DFT results

CdHgSSe (P3m1) | LDA | lowest zone-center optical phonon frequency (negative if imaginary): 23.70 cm^-1
Co₂GeSi (P2₁), -1.2% uniaxial strain along [001] | PBEsol | lowest zone-center optical phonon frequency (negative if imaginary): 122.1 cm^-1